Relaxed structures from a DFT study of these cases:
- an O vacancy with added 2 H near the interface of SiO2 on the polar faces of 4H-SiC (model 3)
- an O vacancy near the interface of SiO2 on the polar faces of 4H-SiC (model 3)

They can include metastable forms and reference structures, such as a clean host or a free molecule. Learned potentials proposed many of the starting structures, and made any amorphous part.

A periodic cell (C91H10O61Si119), relaxed in r2SCAN:
281
Lattice="11.0972 0 0 -0.4268 11.089 0 -0.2774 0.1456 26.3739" pbc="T T T"
C 4.123 4.498 0.587
C 3.272 7.485 0.571
C 0.038 0.053 0.728
C 8.031 0.789 0.653
C 5.03 1.527 0.682
C 1.96 2.185 0.735
C 10.13 3.012 0.712
C 7.135 3.766 0.657
C 1.155 5.22 0.728
C 6.313 6.71 0.741
C 5.508 9.646 0.658
C 9.299 5.966 0.775
C 0.333 8.172 0.774
C 8.51 8.985 0.804
C 2.414 10.41 0.82
Si 3.717 2.753 1.218
Si 2.866 5.74 1.249
Si 9.772 1.263 1.256
Si 6.738 2.029 1.292
Si 0.727 3.497 1.32
Si 8.85 4.242 1.304
Si 5.85 4.982 1.287
Si 8.031 7.204 1.325
Si 5.012 7.941 1.282
Si 4.189 10.885 1.264
Si -0.104 6.455 1.351
Si 2.029 8.658 1.356
Si 10.23 9.446 1.389
Si 7.173 10.185 1.352
Si 1.625 0.544 1.601
C 3.727 2.759 3.149
C 9.733 1.274 3.184
C 6.731 2.02 3.183
C 0.751 3.496 3.214
C 8.858 4.234 3.2
C 5.863 4.978 3.178
C 2.888 5.728 3.163
C -0.093 6.456 3.235
C 8.021 7.214 3.212
C 5.013 7.939 3.181
C 2.044 8.664 3.244
C 7.169 10.161 3.225
C 4.173 10.886 3.181
C 10.181 9.424 3.267
C 1.618 0.541 3.392
Si 6.306 0.296 3.833
Si 8.444 2.506 3.823
Si 5.442 3.253 3.805
Si 2.463 3.998 3.814
Si 10.57 4.733 3.846
Si 7.581 5.472 3.822
Si 4.588 6.213 3.816
Si 6.728 8.43 3.832
Si 3.748 9.167 3.845
Si 3.349 1.046 3.869
Si 0.316 1.79 3.892
Si 1.615 6.941 3.856
Si 9.731 7.693 3.863
Si 0.772 9.884 3.929
Si 8.884 10.651 3.858
C 6.311 0.291 5.728
C 8.446 2.507 5.725
C 5.451 3.251 5.708
C 2.471 3.994 5.72
C 10.58 4.733 5.743
C 7.587 5.47 5.722
C 4.595 6.212 5.716
C 1.619 6.945 5.75
C 6.731 8.423 5.728
C 3.749 9.17 5.742
C 3.339 1.04 5.757
C 0.329 1.782 5.773
C 9.729 7.689 5.755
C 0.77 9.897 5.803
C 8.878 10.644 5.752
Si 6.733 2.018 6.342
Si 8.872 4.237 6.349
Si 5.874 4.979 6.339
Si 1.622 0.549 6.394
Si 9.723 1.281 6.377
Si 3.751 2.767 6.36
Si 0.767 3.508 6.376
Si 2.896 5.715 6.364
Si -0.087 6.458 6.379
Si 8.018 7.195 6.356
Si 5.024 7.933 6.358
Si 2.051 8.664 6.396
Si 10.153 9.409 6.399
Si 7.167 10.145 6.359
Si 4.183 10.891 6.372
C 6.734 2.013 8.229
C 3.746 2.763 8.246
C 8.882 4.24 8.236
C 5.874 4.979 8.228
C 8.026 7.196 8.243
C 5.023 7.929 8.247
C 7.171 10.135 8.248
C 1.622 0.548 8.287
C 9.73 1.275 8.258
C 0.774 3.506 8.267
C 2.893 5.716 8.255
C -0.08 6.465 8.272
C 2.049 8.666 8.282
C 10.158 9.411 8.289
C 4.18 10.888 8.255
Si 7.166 3.747 8.833
Si 8.021 0.775 8.863
Si 5.019 1.531 8.872
Si 2.052 2.277 8.92
Si 10.164 3 8.877
Si 4.161 4.482 8.88
Si 1.193 5.229 8.912
Si 9.309 5.97 8.878
Si 6.319 6.709 8.858
Si 3.32 7.431 8.91
Si 0.344 8.188 8.933
Si 8.456 8.909 8.911
Si 5.46 9.653 8.878
Si 2.476 10.392 8.906
Si -0.515 11.136 8.917
C 8.024 0.767 10.741
C 7.164 3.753 10.704
C 6.328 6.714 10.735
C 5.014 1.532 10.767
C 2.058 2.283 10.831
C 10.167 3 10.766
C 4.151 4.482 10.772
C 1.187 5.229 10.81
C 9.324 5.973 10.772
C 3.317 7.424 10.817
C 8.468 8.898 10.827
C 5.462 9.648 10.765
C 2.48 10.393 10.79
C -0.511 11.135 10.821
C 0.352 8.199 10.851
Si 6.737 2.022 11.294
Si 8.878 4.242 11.315
Si 5.869 4.993 11.297
Si 1.632 0.55 11.441
Si 9.727 1.283 11.406
Si 8.03 7.155 11.434
Si 5.035 7.919 11.384
Si 7.174 10.134 11.388
Si 4.187 10.883 11.392
Si 3.77 2.776 11.476
Si 0.758 3.5 11.459
Si 2.879 5.698 11.468
Si -0.071 6.468 11.453
Si 2.07 8.688 11.475
Si 10.166 9.425 11.5
C 5.837 5.016 13.106
C 6.744 2.024 13.158
C 8.879 4.228 13.183
C 1.676 0.548 13.287
C 0.728 3.514 13.341
C 5.043 7.896 13.259
C 7.171 10.115 13.269
C 4.222 10.886 13.277
C 9.737 1.246 13.352
C 2.87 5.683 13.423
C -0.061 6.477 13.359
C 8.034 7.099 13.365
C 2.103 8.703 13.406
Si 8.464 2.485 13.49
C 3.813 2.783 13.46
C 10.175 9.441 13.457
Si 6.344 0.322 13.795
Si 6.754 8.354 13.848
Si 3.379 1.013 13.923
Si 5.641 3.356 13.915
Si 10.53 4.755 13.899
Si 7.496 5.279 13.898
Si 4.616 6.17 13.866
Si 1.645 6.988 14.015
Si 9.731 7.673 14.007
Si 3.868 9.167 13.96
Si 0.833 9.973 14.026
Si 8.821 10.635 14.011
Si 0.354 1.741 14.056
Si 2.404 3.928 14.066
C 6.862 4.055 15.298
O 6.46 0.558 15.406
O 10.107 4.946 15.485
O 4.773 6.027 15.497
H 9.719 7.665 15.489
O 6.713 8.263 15.476
O 3.406 0.829 15.55
O 4.238 9.163 15.595
O 8.485 10.692 15.642
H 7.609 3.341 15.679
O 2.144 3.714 15.703
O 1.691 7.177 15.658
O 1.014 10.15 15.671
H 6.415 4.483 16.18
Si 2.301 0.156 16.529
Si 5.561 8.778 16.496
Si 7.138 11.12 16.463
Si 1.447 2.983 17.034
O 1.426 1.369 17.121
Si 10.443 4.866 17.057
Si 4.647 6.133 17.101
Si 1.773 6.772 17.219
O -0.136 3.359 17.291
O 6.331 9.968 17.29
O 7.923 1.238 17.457
O 0.58 5.774 17.512
O 3.126 5.979 17.536
O 5.206 7.593 17.533
O 2.611 10.585 17.802
O 5.418 4.943 17.859
O 9.277 5.492 18.002
H 2.238 3.483 18.157
O 1.684 7.9 18.37
Si 7.585 1.718 18.945
O 6.997 3.222 18.96
Si 5.679 4.122 19.225
Si 9.571 6.242 19.436
O 10.436 7.631 19.448
Si 2.511 10.544 19.411
O 4.445 3.16 19.631
O 6.513 0.724 19.665
Si 0.834 8.227 19.72
O 8.967 1.678 19.789
O 3.784 9.632 19.878
O 1.1 9.834 19.863
O 8.117 6.638 19.999
O 3.003 0.952 20.055
O 10.369 5.13 20.329
O 5.938 5.192 20.405
O 5.822 7.854 20.484
Si 3.808 2.175 20.759
Si 6.724 6.55 20.799
Si 4.732 8.942 20.997
O 1.317 7.606 21.151
Si 6.254 0.606 21.274
Si 9.021 1.706 21.398
O 4.986 1.523 21.663
O 5.564 10.156 21.698
O 2.893 3.054 21.753
Si 10.328 4.498 21.817
O 9.388 3.19 21.884
O 10.1 0.659 21.982
O 7.572 1.234 21.977
O 3.766 8.157 22.018
O 2.781 5.707 22.081
Si 2.437 7.282 22.28
O 0.672 4.165 22.439
O 7.079 6.433 22.38
Si 2.276 4.266 22.618
O 9.62 5.601 22.739
O 8.743 9.633 23.244
Si 8.238 6.017 23.419
Si 9.496 11.06 23.426
O 2.001 7.6 23.848
O -0.128 11.033 24.092
O 2.695 4.198 24.199
O 8.66 7.281 24.316
O 9.023 0.832 24.447
Si 8.056 8.747 24.412
O 7.766 4.909 24.469
O 6.449 8.624 24.506
O 7.136 2.431 24.648
O 5.275 4.136 24.591
O 5.953 11.107 24.649
O 4.073 6.41 24.737
O 3.956 9.113 24.668
Si 3.162 7.734 25.033
Si 3.913 4.827 25.093
Si 7.588 0.993 25.174
Si 6.756 3.88 25.178
Si 5.38 9.677 25.176
Si 0.822 0.394 25.545
O 1.366 1.968 25.687
O 8.539 9.448 25.779
O 1.744 10.546 25.768
H 4.76 1.656 25.956
H 9.887 3.182 25.987
H 0.825 5.359 26.003
H 6.054 6.854 26.019
H 0.055 8.329 26.05
H 9.058 6.125 26.06

A periodic cell (C91H10O61Si119, charge +4), relaxed in r2SCAN:
281
Lattice="11.0972 0 0 -0.4268 11.089 0 -0.2774 0.1456 26.3739" pbc="T T T"
C 7.149 3.78 0.641
C 4.134 4.516 0.598
C 3.298 7.507 0.575
C 0.055 0.055 0.732
C 8.05 0.8 0.65
C 5.049 1.541 0.687
C 1.993 2.167 0.72
C 10.156 3.013 0.716
C 1.182 5.22 0.736
C 6.332 6.722 0.745
C 5.527 9.662 0.662
C 9.319 5.972 0.765
C 0.355 8.177 0.776
C 8.532 8.988 0.796
C 2.441 10.439 0.806
Si 3.747 2.778 1.235
Si 9.775 1.271 1.27
Si 6.759 2.046 1.293
Si 0.731 3.514 1.345
Si 8.858 4.253 1.301
Si 5.867 4.998 1.291
Si 2.886 5.759 1.269
Si 8.045 7.211 1.331
Si 5.035 7.959 1.291
Si 4.22 10.904 1.282
Si -0.093 6.46 1.359
Si 2.04 8.66 1.371
Si 10.239 9.447 1.403
Si 7.191 10.199 1.354
Si 1.612 0.545 1.629
C 9.759 1.273 3.195
C 6.758 2.024 3.189
C 3.75 2.763 3.161
C 0.781 3.493 3.224
C 8.885 4.234 3.201
C 5.889 4.981 3.186
C 2.914 5.736 3.178
C -0.067 6.458 3.242
C 8.048 7.215 3.22
C 5.041 7.944 3.191
C 7.198 10.163 3.23
C 4.199 10.892 3.196
C 2.07 8.674 3.252
C 10.207 9.425 3.278
C 1.642 0.542 3.409
Si 6.331 0.301 3.847
Si 8.464 2.511 3.838
Si 5.469 3.259 3.822
Si 2.491 4.007 3.836
Si 7.603 5.476 3.837
Si 4.615 6.22 3.834
Si 6.752 8.434 3.848
Si 3.376 1.05 3.889
Si 0.332 1.794 3.917
Si 10.586 4.739 3.863
Si 1.637 6.946 3.874
Si 9.75 7.695 3.882
Si 3.776 9.172 3.862
Si 8.903 10.653 3.878
Si 0.791 9.884 3.955
C 6.34 0.286 5.744
C 8.477 2.503 5.739
C 5.482 3.246 5.723
C 2.501 3.992 5.739
C 7.62 5.465 5.735
C 4.627 6.209 5.732
C 6.763 8.422 5.745
C 3.366 1.037 5.776
C 0.359 1.779 5.794
C 10.612 4.729 5.756
C 1.649 6.945 5.764
C 9.76 7.687 5.773
C 3.779 9.165 5.757
C 0.798 9.894 5.824
C 8.908 10.64 5.772
Si 1.654 0.542 6.423
Si 9.754 1.274 6.403
Si 6.768 2.008 6.365
Si 3.784 2.76 6.382
Si 0.801 3.502 6.402
Si 8.907 4.229 6.373
Si 5.91 4.972 6.359
Si 2.931 5.71 6.385
Si -0.052 6.453 6.401
Si 8.05 7.189 6.378
Si 5.059 7.928 6.379
Si 2.084 8.66 6.419
Si 10.185 9.405 6.428
Si 7.198 10.141 6.386
Si 4.213 10.882 6.393
C 5.912 4.97 8.246
C 1.65 0.539 8.319
C 9.765 1.268 8.283
C 6.773 2.001 8.253
C 3.781 2.755 8.266
C 0.808 3.494 8.294
C 8.922 4.228 8.259
C 2.926 5.709 8.277
C -0.045 6.455 8.294
C 8.059 7.187 8.262
C 5.059 7.924 8.267
C 2.079 8.662 8.306
C 10.188 9.405 8.32
C 7.203 10.132 8.279
C 4.208 10.878 8.277
Si 8.068 0.767 8.902
Si 5.058 1.516 8.892
Si 2.091 2.264 8.942
Si 10.201 2.983 8.913
Si 7.206 3.735 8.858
Si 4.205 4.471 8.898
Si 1.227 5.213 8.937
Si 9.344 5.96 8.901
Si 6.355 6.697 8.883
Si 3.359 7.426 8.923
Si 8.486 8.897 8.938
Si 5.493 9.645 8.906
Si 2.507 10.383 8.935
Si 0.377 8.175 8.959
Si -0.488 11.129 8.957
C 7.216 3.734 10.725
C 8.079 0.756 10.794
C 5.058 1.512 10.778
C 10.213 2.97 10.812
C 4.2 4.47 10.79
C 1.225 5.204 10.85
C 9.359 5.959 10.788
C 6.363 6.699 10.763
C 3.355 7.421 10.822
C 8.494 8.882 10.849
C 5.495 9.643 10.797
C 2.506 10.381 10.837
C 2.103 2.26 10.859
C 0.381 8.18 10.88
C -0.491 11.129 10.878
Si 6.783 2.005 11.323
Si 8.928 4.226 11.347
Si 5.925 4.97 11.326
Si 5.073 7.911 11.405
Si 7.208 10.121 11.426
Si 4.219 10.877 11.423
Si 1.657 0.531 11.457
Si 9.749 1.279 11.505
Si 3.827 2.758 11.474
Si 0.806 3.473 11.477
Si 2.931 5.7 11.459
Si -0.048 6.447 11.477
Si 8.063 7.139 11.459
Si 2.101 8.66 11.491
Si 10.18 9.403 11.522
C 6.791 1.978 13.137
C 5.912 4.975 13.148
C 8.966 4.228 13.172
C 1.669 0.528 13.35
C 5.077 7.887 13.284
C 7.197 10.1 13.307
C 4.232 10.874 13.325
C 3.869 2.762 13.446
C 0.814 3.463 13.438
C 2.935 5.698 13.388
C -0.028 6.439 13.395
C 8.064 7.092 13.395
C 2.129 8.662 13.434
C 9.728 1.297 13.547
C 10.178 9.415 13.473
Si 6.375 0.318 13.812
Si 3.408 1.02 13.94
Si 8.339 2.648 13.937
Si 5.715 3.288 13.914
Si 10.579 4.713 13.915
Si 7.59 5.256 13.91
Si 4.689 6.149 13.853
Si 6.783 8.342 13.886
Si 0.398 1.725 13.984
Si 2.546 3.973 14.002
Si 1.67 6.944 14.025
Si 9.752 7.643 14.034
Si 3.888 9.147 13.991
Si 0.827 9.89 13.996
Si 8.827 10.623 14.074
C 7.209 3.734 15.153
O 6.47 0.529 15.43
O 10.309 4.698 15.548
O 4.838 5.959 15.485
H 9.753 7.614 15.518
O 6.701 8.236 15.516
O 3.276 0.914 15.59
O 4.214 9.144 15.637
O 2.482 3.987 15.657
O 1.629 7.049 15.709
O 0.976 10.045 15.652
O 8.493 10.641 15.712
O 0.728 1.449 15.839
H 7.194 3.729 16.239
Si 2.007 0.279 16.343
H 0.147 1.918 16.493
Si 5.547 8.759 16.525
Si 7.128 11.089 16.505
Si 10.421 4.695 17.133
Si 4.748 6.065 17.069
Si 1.741 6.614 17.238
Si 2.44 3.893 17.276
O 6.303 9.945 17.333
O 7.922 1.228 17.476
O 0.88 5.204 17.482
O 3.157 5.786 17.489
O 5.137 7.551 17.54
O 10.399 3.121 17.559
O 5.462 4.848 17.809
O 9.46 5.724 17.895
O 1.939 11.167 17.877
H 10.132 2.811 18.44
O 1.55 7.651 18.426
Si 7.581 1.735 18.952
O 7.051 3.265 19.015
Si 5.692 4.118 19.248
Si 9.487 6.332 19.426
Si 2.333 10.7 19.409
O 10.321 7.723 19.506
O 4.452 3.154 19.634
O 3.683 9.772 19.621
O 6.487 0.78 19.654
O 9.003 1.702 19.76
O 7.98 6.662 19.849
Si 0.748 8.195 19.779
O 1.053 9.785 19.845
O 2.92 1.009 20.21
O 10.252 5.147 20.255
O 5.849 5.257 20.373
O 5.676 7.916 20.366
Si 6.615 6.644 20.726
Si 3.797 2.239 20.825
Si 4.596 9.054 20.812
O 1.176 7.561 21.204
Si 6.23 0.658 21.264
Si 9.046 1.701 21.391
O 5.437 10.211 21.583
O 5.009 1.617 21.697
O 2.893 3.156 21.778
Si 10.284 4.547 21.775
O 3.584 8.339 21.84
O 7.593 1.215 21.944
O 9.435 3.181 21.858
O 10.125 0.653 21.966
O 2.831 5.796 22.08
O 7.029 6.582 22.294
Si 2.392 7.348 22.267
O 0.66 4.323 22.369
Si 2.26 4.376 22.616
O 9.504 5.622 22.656
O 8.774 9.636 23.242
Si 8.144 6.078 23.352
Si 9.521 11.061 23.416
O 2.03 7.638 23.854
O -0.099 11.045 24.09
O 2.629 4.289 24.211
O 8.643 7.282 24.292
O 9.054 0.828 24.447
O 7.614 4.988 24.391
Si 8.078 8.759 24.409
O 6.472 8.665 24.52
O 7.21 2.469 24.634
O 5.206 4.041 24.612
O 4.114 6.419 24.75
O 3.978 9.132 24.663
O 5.961 11.148 24.65
Si 3.2 7.746 25.024
Si 6.724 3.891 25.147
Si 3.895 4.837 25.091
Si 7.614 1.018 25.16
Si 5.397 9.711 25.169
Si 0.82 0.396 25.546
O 1.425 1.965 25.719
O 8.587 9.434 25.785
O 1.794 10.613 25.79
H 4.773 1.668 25.961
H 9.917 3.18 25.991
H 0.855 5.354 26.01
H 9.07 6.14 26.047
H 6.077 6.867 26.024
H 0.071 8.333 26.052

A periodic cell (C91H10O61Si119, charge +4), relaxed in r2SCAN:
281
Lattice="11.0972 0 0 -0.4268 11.089 0 -0.2774 0.1456 26.3739" pbc="T T T"
C 4.144 4.522 0.583
C 3.293 7.517 0.574
C 0.05 0.062 0.73
C 8.047 0.803 0.653
C 5.051 1.55 0.676
C 1.995 2.167 0.703
C 10.154 3.021 0.711
C 7.158 3.784 0.651
C 1.183 5.227 0.724
C 6.329 6.729 0.74
C 5.527 9.666 0.66
C 9.318 5.981 0.769
C 0.352 8.188 0.767
C 8.525 8.993 0.79
C 2.443 10.454 0.797
Si 3.749 2.789 1.222
Si 9.768 1.28 1.267
Si 6.76 2.054 1.291
Si 0.725 3.526 1.338
Si 8.859 4.264 1.305
Si 5.87 5.004 1.286
Si 2.888 5.765 1.257
Si 8.04 7.22 1.327
Si 5.03 7.966 1.288
Si 4.223 10.913 1.275
Si -0.094 6.471 1.354
Si 2.034 8.668 1.368
Si 10.231 9.454 1.397
Si 7.186 10.206 1.354
Si 1.601 0.554 1.627
C 3.744 2.777 3.148
C 9.752 1.288 3.19
C 6.751 2.037 3.184
C 0.776 3.507 3.214
C 8.881 4.249 3.2
C 5.883 4.995 3.179
C 2.909 5.75 3.167
C -0.071 6.473 3.235
C 8.04 7.23 3.215
C 5.034 7.958 3.186
C 2.063 8.691 3.245
C 7.19 10.176 3.227
C 4.193 10.907 3.188
C 10.199 9.439 3.27
C 1.636 0.557 3.404
Si 6.324 0.316 3.842
Si 8.456 2.526 3.832
Si 5.462 3.275 3.812
Si 2.486 4.022 3.825
Si 7.596 5.491 3.831
Si 4.609 6.235 3.825
Si 6.744 8.449 3.843
Si 3.37 1.067 3.879
Si 0.324 1.81 3.909
Si 10.581 4.756 3.856
Si 1.633 6.961 3.865
Si 9.742 7.71 3.874
Si 3.77 9.188 3.854
Si 0.782 9.899 3.948
Si 8.894 10.667 3.871
C 6.328 0.307 5.736
C 8.464 2.525 5.73
C 5.47 3.269 5.713
C 2.491 4.014 5.727
C 10.601 4.752 5.746
C 7.607 5.488 5.726
C 4.616 6.232 5.723
C 6.75 8.442 5.738
C 3.767 9.188 5.749
C 3.356 1.059 5.766
C 0.348 1.801 5.784
C 1.639 6.968 5.755
C 9.747 7.708 5.763
C 0.786 9.915 5.816
C 8.895 10.661 5.763
Si 5.896 4.996 6.349
Si 1.642 0.564 6.408
Si 9.74 1.296 6.387
Si 6.753 2.032 6.353
Si 3.773 2.784 6.37
Si 0.79 3.527 6.386
Si 8.893 4.254 6.358
Si 2.92 5.734 6.374
Si -0.064 6.478 6.388
Si 8.036 7.212 6.369
Si 5.046 7.951 6.372
Si 2.073 8.683 6.41
Si 10.171 9.426 6.416
Si 7.183 10.162 6.376
Si 4.201 10.906 6.384
C 6.753 2.03 8.239
C 8.903 4.26 8.242
C 5.894 4.999 8.235
C 1.636 0.566 8.305
C 9.747 1.295 8.266
C 3.766 2.784 8.253
C 0.793 3.526 8.277
C 2.913 5.739 8.265
C -0.061 6.486 8.28
C 8.042 7.216 8.252
C 5.042 7.952 8.261
C 2.064 8.69 8.298
C 10.171 9.431 8.306
C 7.185 10.158 8.269
C 4.192 10.905 8.269
Si 7.186 3.765 8.842
Si -0.079 0.067 8.929
Si 8.043 0.796 8.877
Si 5.038 1.545 8.881
Si 2.076 2.295 8.918
Si 10.18 3.018 8.88
Si 4.187 4.501 8.888
Si 1.213 5.251 8.914
Si 9.328 5.992 8.886
Si 6.338 6.726 8.873
Si 3.342 7.455 8.918
Si 0.361 8.206 8.947
Si 8.468 8.926 8.925
Si 5.474 9.674 8.9
Si 2.493 10.412 8.922
C 7.192 3.767 10.708
C 8.043 0.787 10.769
C 5.033 1.545 10.77
C 2.08 2.297 10.838
C 10.187 3.01 10.775
C 4.178 4.502 10.781
C 1.21 5.256 10.824
C 9.342 5.995 10.772
C 6.343 6.733 10.753
C 3.335 7.455 10.82
C 8.474 8.917 10.838
C 5.47 9.677 10.795
C 2.489 10.412 10.831
C -0.085 0.074 10.851
C 0.364 8.218 10.867
Si 6.755 2.042 11.309
Si 8.902 4.265 11.325
Si 5.904 5.004 11.314
Si 1.64 0.563 11.411
Si 9.712 1.312 11.421
Si 0.783 3.533 11.405
Si 8.044 7.172 11.446
Si 5.053 7.942 11.403
Si 7.184 10.152 11.414
Si 4.198 10.915 11.431
Si 3.806 2.791 11.469
Si 2.916 5.734 11.462
Si -0.066 6.489 11.468
Si 2.081 8.692 11.495
Si 10.163 9.436 11.506
C 6.759 2.017 13.122
C 8.935 4.268 13.146
C 5.887 5.01 13.131
C 1.631 0.576 13.341
C 5.056 7.919 13.28
C 7.172 10.139 13.294
C 4.198 10.921 13.343
C 3.835 2.797 13.444
C 0.772 3.539 13.365
C 2.914 5.73 13.392
C -0.043 6.489 13.38
C 8.046 7.129 13.378
C 2.107 8.71 13.437
C 9.672 1.335 13.497
C 10.16 9.457 13.457
Si 0.321 1.81 13.641
Si 6.352 0.36 13.814
Si 8.299 2.7 13.915
Si 5.685 3.329 13.904
Si 10.531 4.779 13.906
Si 7.562 5.295 13.895
Si 4.673 6.178 13.866
Si 6.764 8.376 13.872
Si 3.365 1.071 13.967
Si 2.503 4.001 14.001
Si 1.657 6.982 14.049
Si 9.733 7.682 14.024
Si 3.874 9.18 13.997
Si 0.8 9.933 14.005
Si 8.807 10.652 14.04
C 7.184 3.772 15.137
O 6.493 0.582 15.428
O 10.219 4.815 15.52
O 4.874 5.968 15.481
H 9.734 7.671 15.506
O 6.71 8.286 15.496
O 3.174 0.965 15.611
O 2.244 3.888 15.63
O 4.22 9.179 15.637
O 1.662 7.084 15.704
O 0.937 10.097 15.664
O 8.524 10.702 15.686
H 7.174 3.78 16.223
H 2.828 4.348 16.252
Si 5.557 8.777 16.527
Si 7.145 11.119 16.5
Si 1.766 11.176 16.529
H -0.025 0.785 16.804
O 0.863 1.113 17.044
Si 10.422 4.817 17.108
Si 4.752 6.074 17.086
Si 1.808 6.608 17.25
O 6.318 9.975 17.314
O 3.203 5.818 17.446
O 7.997 1.215 17.49
O 10.596 3.228 17.527
O 5.199 7.564 17.533
O 0.719 5.471 17.562
O 5.54 4.883 17.808
O 2.51 10.746 17.85
O 9.312 5.632 17.943
Si 0.904 2.659 18.108
O 1.721 7.737 18.397
Si 7.648 1.706 18.977
O 7.07 3.211 19.003
Si 5.731 4.099 19.215
Si 9.557 6.286 19.435
O 10.449 7.652 19.439
Si 2.531 10.553 19.472
O 4.474 3.136 19.584
O 6.576 0.71 19.679
Si 0.864 8.17 19.729
O 9.049 1.661 19.8
O 3.828 9.646 19.822
O 1.14 9.779 19.837
O 8.105 6.66 19.991
O 3.014 0.946 20.131
O 10.348 5.125 20.278
O 5.936 5.193 20.381
O 5.807 7.851 20.491
Si 3.858 2.196 20.771
Si 6.714 6.55 20.799
Si 4.745 8.963 20.991
O 1.308 7.568 21.171
Si 6.301 0.615 21.288
Si 9.075 1.712 21.417
O 5.05 1.562 21.66
O 2.945 3.092 21.746
O 5.571 10.171 21.703
Si 10.351 4.527 21.79
O 9.441 3.199 21.885
O 10.159 0.669 21.999
O 7.628 1.229 21.989
O 3.735 8.235 22.009
O 2.858 5.74 22.096
Si 2.454 7.3 22.287
O 0.715 4.224 22.384
O 7.078 6.425 22.377
Si 2.316 4.302 22.602
O 9.637 5.632 22.702
O 8.746 9.642 23.243
Si 8.257 6.024 23.399
Si 9.515 11.054 23.425
O 2.017 7.61 23.86
O -0.105 11.004 24.105
O 2.707 4.221 24.197
O 8.67 7.283 24.312
Si 8.065 8.745 24.404
O 9.068 0.835 24.468
O 7.809 4.915 24.464
O 6.459 8.631 24.521
O 7.168 2.443 24.648
O 5.298 4.149 24.591
O 5.979 11.122 24.649
O 3.96 9.146 24.68
O 4.107 6.435 24.753
Si 3.186 7.752 25.021
Si 3.935 4.847 25.073
Si 7.617 1.005 25.162
Si 6.785 3.897 25.157
Si 5.396 9.697 25.165
Si 0.808 0.393 25.544
O 1.424 1.963 25.713
O 8.561 9.444 25.779
O 1.8 10.634 25.792
H 4.782 1.676 25.951
H 9.908 3.193 25.986
H 0.852 5.363 25.998
H 6.071 6.876 26.018
H 0.067 8.342 26.042
H 9.069 6.147 26.053
